[PBE] HfZrGe2O8 [C222] (remark: doubtful): hole mass (harmonic mean over directions) = 4.707 m_e
[LDA] Ba₂HfO₈Si₂ [P4bm] (remark: doubtful): hole mass (harmonic mean over directions) = 3.284 m_e
[GLLB-SC] Al₄GaN₆Y [Cm], under biaxial strain of +1% in the (001) plane (remark: doubtful): hole mass (harmonic mean over directions) = 1.810 m_e
[PBE+U] BaAl2HfO6 [R32]: hole mass (harmonic mean over directions) = 1.112 m_e
[r2SCAN] ordered Y₃In₀.₅Al₀.₅N₄ [C2/m]: hole mass (harmonic mean over directions) = 0.695 m_e
[PBE] AsF₈Ta [Cmmm], with the lattice vectors of SbTaF₈ (remark: doubtful): hole mass (harmonic mean over directions) = 3.107 m_e
[rev-vdW-DF2] Cd₂F₆Zn [Immm], at 12 GPa (remark: doubtful): hole mass (harmonic mean over directions) = 3.422 m_e
[LDA] ordered Cs₀.₅Rb₀.₅GeI₃ [Pm]: hole mass (harmonic mean over directions) = 0.621 m_e
[revPBE+D3(BJ)] AlAs₄BGa₂ [Pm], [100] axis strained uniaxially by -1.5%: hole mass (harmonic mean over directions) = 0.130 m_e
[r2SCAN] cubic rubidium lead bromide [Pm3̄m]: hole mass (harmonic mean over directions) = 0.170 m_e, shear modulus (Hill average) = 8.81 GPa, Young's modulus (Hill average) = 23.30 GPa, elastic constant C11 = 52.56 GPa, elastic constant C12 = 6.53 GPa
[PBE] TiSiC2 [R3m], +1.6% uniaxial strain along [0001] (remark: doubtful): hole mass (harmonic mean over directions) = 1.461 m_e
[optB86b-vdW] ordered Sc₀.₅Al₀.₅N [P4/mmm], +1.5% shear, axes [100] and [001]: hole mass (harmonic mean over directions) = 0.319 m_e, energy relative to the unstrained cell = 1.419 meV/atom, shear stress = 3.008 GPa
[PW91] potassium hexachlorostannate [Fm3̄m], [110] axis strained uniaxially by -1.2% (remark: doubtful): hole mass (harmonic mean over directions) = 1.601 m_e
[revPBE+D3(BJ)] α-sodium hydroxide, [100] axis strained uniaxially by -1.5% (remark: doubtful): hole mass (harmonic mean over directions) = 2.354 m_e
[WC] Pb4HgS4Se [Cm] (remark: doubtful): hole mass (harmonic mean over directions) = 0.434 m_e
[LDA (VWN)] α-zirconium nitride bromide: hole mass (harmonic mean over directions) = 0.681 m_e
[PBEsol] ordered In₀.₅Al₀.₅SnO₃ [R3], under biaxial strain of +1% in the (0001) plane: hole mass (harmonic mean over directions) = 2.175 m_e, energy relative to the unstrained cell = 1.886 meV/atom, mean in-plane stress, positive in tension = 2.687 GPa
[PBE] cubic barium chloride, [001] axis strained uniaxially by +0.75% (remark: doubtful): hole mass (harmonic mean over directions) = 1.259 m_e
[PBEsol] ordered Ga₀.₃₇₅Al₀.₆₂₅N [Cm], under biaxial strain of -1% in the (001) plane: hole mass (harmonic mean over directions) = 0.636 m_e, energy relative to the unstrained cell = 2.742 meV/atom, mean in-plane stress, positive in tension = -3.981 GPa
[r2SCAN] ordered AlP₀.₄As₀.₆ [Imm2]: hole mass (harmonic mean over directions) = 0.355 m_e
[PBEsol] γ-magnesium hydride, under biaxial strain of -2% in the (001) plane: hole mass (harmonic mean over directions) = 1.446 m_e
[AM05] GaAl4P5 [I-4]: hole mass (harmonic mean over directions) = 0.307 m_e
[r²SCAN+rVV10] Sn2SSe [Amm2]: hole mass (harmonic mean over directions) = 0.140 m_e
[PBE] LaLuGeI2, sheet (remark: doubtful: the gap is so narrow that the bands may be inverted): hole mass (harmonic mean over directions) = 0.435 m_e